DFT results

Task: estimate the DFT (PBEsol) result for MnNi (space group Amm2) (+1% uniaxial strain along [010]).
Answer: longest Mn–neighbour distance in the first coordination sphere 2.532 Å and avg. transverse strain ε_T -0.233 %

Task: estimate the DFT (PBE) result for MnCoPd2 (space group Pmmm) (+0.5% uniaxial strain along [001]).
Answer: longest Mn–neighbour distance in the first coordination sphere 2.769 Å and avg. transverse strain ε_T -0.134 %

Q: What does DFT (PBE) give for orthorhombic CoMnB2 (space group Pmn21) (uniaxially strained by +0.8% along [100])?
A: The longest Mn–neighbour distance in the first coordination sphere is 2.202 Å and the avg. transverse strain ε_T is -0.262 %.

Task: estimate the DFT (PBE) result for MnFe2 (space group Cmmm) (+1.5% biaxial strain in the (001) plane).
Answer: longest Mn–neighbour distance in the first coordination sphere 2.888 Å and strain component in the direction normal to (001) -1.066 %

Q: What does DFT (PBEsol) give for sidorenkite (MnNa3CPO7) (uniaxially strained by +1.6% along [010])?
A: The longest Mn–neighbour distance in the first coordination sphere is 2.338 Å and the avg. transverse strain ε_T is -0.363 %.

Task: estimate the DFT (PBE) result for orthorhombic CoMnSc (space group Amm2) (+2% biaxial strain parallel to (100)) (remark: doubtful).
Answer: longest Mn–neighbour distance in the first coordination sphere 2.548 Å and strain component in the direction normal to (100) -1.473 %

Task: estimate the DFT (PBE) result for orthorhombic SnMnCaO4 (space group Imma) (uniaxially strained by +2% along [100]).
Answer: longest Mn–neighbour distance in the first coordination sphere 2.303 Å and avg. transverse strain ε_T -0.679 %

Q: What does DFT (PBE) give for MnPtNi2 (space group Pmmm) (+0.5% uniaxial strain along [001])?
A: The longest Mn–neighbour distance in the first coordination sphere is 2.696 Å and the avg. transverse strain ε_T is -0.166 %.